Within RPBE, the (02-21) face of rhombohedral Rh3Te8 in R-3 is found to have an adsorption energy of atomic carbon at the GGA-RPBE level of 3.87 eV, a DFT-RPBE CH3 adsorption energy of 1.11 eV and a C adsorption energy minus CH3 adsorption energy (RPBE) of 2.76 eV. The (110) face of cubic LuPbPt in F-43m was studied in RPBE, where its adsorption energy of atomic carbon at the GGA-RPBE level equals 3.12 eV, its DFT-RPBE CH3 adsorption energy equals 0.73 eV and its C adsorption energy minus CH3 adsorption energy (RPBE) equals 2.39 eV. Within RPBE, the (101) face of tetragonal Ge3Mn5 in I4/mcm (slab: large) is found to have an adsorption energy of atomic carbon at the GGA-RPBE level of 1.38 eV, an adsorption energy of atomic oxygen at the GGA-RPBE level of -0.99 eV and a difference in energy of adsorption (C minus O) at the GGA-RPBE level of 2.37 eV. The (001) face of triclinic Ga2Ni6RhZn3 in P1 was studied in RPBE, where its adsorption energy of atomic carbon at the GGA-RPBE level equals 2.65 eV. Within RPBE, the (1110) face of tetragonal Al8Ni6Pt4TiZn in I4/mmm is found to have an adsorption energy of atomic carbon at the GGA-RPBE level of 2.70 eV. The (120) face of tetragonal Al8HfNi5Pt5Zn in I-4 was studied in RPBE, where its adsorption energy of atomic carbon at the GGA-RPBE level equals 3.08 eV. Within RPBE, the (0001) surface of Pd2GaSn3 in R3m (slab: large) is found to have an adsorption energy of atomic carbon at the GGA-RPBE level of 4.35 eV, a DFT-RPBE CH3 adsorption energy of 0.87 eV and a C adsorption energy minus CH3 adsorption energy (RPBE) of 3.48 eV. Within RPBE, the (001) surface of AcNiIrGa2 in P4/nmm (remark: relaxed again to a volume 10% larger than its try's) is found to have an adsorption energy of atomic carbon at the GGA-RPBE level of 3.08 eV. Within RPBE, the (0001) face of rhombohedral Co18Cu7IrNi14 in R3m is found to have an adsorption energy of atomic carbon at the GGA-RPBE level of 2.67 eV. The (100) surface of PdSnTe in P213 (slab: large) was studied in RPBE, where its adsorption energy of atomic carbon at the GGA-RPBE level equals 4.63 eV, its DFT-RPBE CH3 adsorption energy equals 0.83 eV and its C adsorption energy minus CH3 adsorption energy (RPBE) equals 3.80 eV. Within RPBE, the (010) face of orthorhombic InLa3Te2 in Cmcm is found to have an adsorption energy of atomic carbon at the GGA-RPBE level of 2.33 eV. The (10-1) face of monoclinic S3V2 in P2_1/m was studied in RPBE, where its adsorption energy of atomic carbon at the GGA-RPBE level equals 3.39 eV.